Computed values

At the rev-vdW-DF2 level, SiH3SiHSiH3 adsorbed on Ni-terminated δ-Ni2Si(100) (axes b < a < c) precovered with 2.9 CH2CHCH2 per nm² (1.05 nm² cell) (remark: the layer rearranges into a higher form than its reference, and a lower one may exist; an adsorbate has partly split; an adsorbed state may be short-lived) shows a shortest Si–Ni bond length between adsorbate and surface of 2.25 Å, a shortest bond from adsorbate Si to surface Si of 2.86 Å, a shortest H–Ni bond length between adsorbate and surface of 1.56 Å, a length of the longest Si-H bond within the adsorbed species of 1.75 Å and a maximum Si-Si bond length within the adsorbate of 2.75 Å.